We ran r2SCAN meta-GGA on IrSc₂Ba₃O₉ (space group P-3m1, #164) and found that its cell volume per atom is 14 Å3/atom. When ZrN (cubic rocksalt, Fm-3m) is measured, the shear modulus is 157 GPa. When ZrN (cubic, Fm-3m) is measured, the Young's modulus is 500 GPa. We ran r2SCAN meta-GGA on ZrN (space group P6₃/mmc, #194) and found that its elastic shear modulus is 155 GPa and its tensile modulus is 388 GPa.